Simulation summary

Within PBE+D3(BJ), In2GaAlAs2P2 (Pmm2) (applied [100]–[010] shear of +3%) is found to have a CBM effective mass of 0.09 m₀. Within PBEsol, Mg2SeS (P-4m2) is found to have a calculated density of 2.731 g/cm³, an average nearest-neighbor distance ⟨dNN⟩ of 2.486 Å, a unit-cell parameter a of 4.098 Å, a lattice parameter c of 5.782 Å and a mean bond length between the Mg site and its 4 nearest neighbours of 2.508 Å. rutile GeO2 (P4_2/mnm) (+1.5% axial strain along [001] at fixed cross-section) was studied in GW (G₀W₀@PBEsol), where its calculated direct band gap equals 3.301 eV. In experiments on unstrained GeO2 (rutile, P42/mnm), the band gap is 4.68 eV. Within PBE, BiVO4 (Cmmm) (remark: doubtful: the gap is so narrow that the bands may be crossed or inverted) is found to have a calculated bandgap energy of 0.0 eV. Within PBE, Ta5NbV2C8 (P2/m) is found to have a density of states within about 0.4 eV of the Fermi energy of 0.393 states/eV per atom. Within BLYP, WGeSi2O8 (Pm) is found to have a calculated bandgap energy of 0.0 eV. Within PBE+D3(BJ), Zn2PBr (P3m1) is found to have a minimum optical phonon frequency ω_min at the Γ point (imaginary modes negative) of 50.43 1/cm. Within HSE06@PBE, Ga2AlPAs2 (I-4m2) (-3.6% biaxial strain in the (100) plane) is found to have a calculated direct band gap of 1.599 eV.